Compound	Space group	Theory	Remark	Average nearest-neighbor distance at the 2-coordinate Ge site [Å]
orthorhombic Hf2CGe	#44	r2SCAN	doubtful	2.310